Computed values

We ran r2SCAN+rVV10 on rescaled rev-vdW-DF2 geometries on a layer of atomic O on the ferromagnetic Ni(111) surface (O areal density 4.2 atoms nm⁻²) (remark: the same calculation in rev-vdW-DF2 missed its lab check on pure metals) and found that its mean adsorption energy per O atom (O taken from gaseous H2O minus H2, negative if exothermic) is -0.07 eV.

We ran RPBE on rescaled rev-vdW-DF2 geometries on a layer of atomic O on the Si-terminated MnP-type RhSi(011) surface (b < a < c convention, O loading 10.1 atoms/nm²) (remark: the same calculation in rev-vdW-DF2 missed its lab check on pure metals; the layer reconstructs the surface, and other reconstructions may be lower; metastable, as a structure with a displaced host atom lies over 1 eV lower) and found that its mean adsorption energy per O atom (O taken from gaseous H2O minus H2, negative if exothermic) is 0.12 eV.

We ran r2SCAN+rVV10 on rescaled rev-vdW-DF2 geometries on a layer of atomic O on the Ru(10-11) surface (4.5 O atoms/nm²) (remark: the same calculation in rev-vdW-DF2 missed its lab check on pure metals) and found that its mean adsorption energy per O atom (O taken from gaseous H2O minus H2, negative if exothermic) is -0.59 eV.

We ran RPBE on rescaled rev-vdW-DF2 geometries on the Si-terminated IrSi(011) surface covered by a layer of O atoms (b < a < c convention, O loading 10.2 atoms/nm²) (remark: the same calculation in rev-vdW-DF2 missed its lab check on pure metals; the layer reconstructs the surface, and other reconstructions may be lower) and found that its mean adsorption energy per O atom (O taken from gaseous H2O minus H2, negative if exothermic) is -0.23 eV.